Simulation summary

crystal, space group, theory, refractive index at long wavelengths, electronic permittivity, refractive index at 589 nm, birefringence at long wavelengths, birefringence at 589 nm, onset of direct absorption at 1 per μm [eV]
SrIn2Se4, Cccm, r2SCAN+rVV10 shifted to the HSE06 gap, 2.51, 6.28, 2.71, 0.228, 0.285, 2.79
K3La2DyTe6, C2/m, r2SCAN+rVV10 shifted to the HSE06 gap, 2.46, 6.04, 2.74, 0.164, 0.280, 2.77